* Si(111) with one chemisorbed hydrogen atom on every atop site, recoil ejection of H from the surface, T = 0 K, cell area A = 1.15 nm², outward recoil ⊥ surface, outermost H bound to 1 surface Si: r2SCAN bond length d_H–Si to the substrate before the impulse 1.50 Å, Bader charge on the kicked H atom before the kick -0.61 e